| crystal | space group | system | functional | theoretical band gap Eg [eV] |
|---|---|---|---|---|
| CoGaGe | P4/nmm | -1.2% biaxial strain in the (001) plane | rSCAN | 0.00 |
| cubic CsRbHgTe | F-43m | - | HSE06 | 2.54 |
| monoclinic Cu2Ga2SiGeSe8 | C2 | - | HSE06 | 2.15 |
| Li3Sc3Pd2PtSi3 | Imm2 | - | GAM | 0.40 |
| tetragonal V2N | I4_1/amd | - | HISS | 0.00 |
| orthorhombic Pb2SiO4 | Pnma | under an applied pressure of 5 GPa | r2SCAN | 3.49 |
| tetragonal SmFe2C2 | I4/mmm | - | v2-sregTM | 0.00 |
| monoclinic ordered Sn0.5Ge0.5O | Pc | - | DD-RSH-CAM | 2.75 |
| orthorhombic Ti2Co3NiSi4 | C222 | - | HISS | 0.00 |
| monoclinic W2MoCo2Ni7 | C2/m | biaxial ε∥ = -1.5%, (010) plane | HSE06 | 0.00 |
| La2MnIr3P4 | P-4m2 | - | HISS | 0.00 |
| hexagonal Y3CuSnSe7 | P6_3 | at the lattice parameters of La3CuSnSe7 | r2SCAN | 1.62 |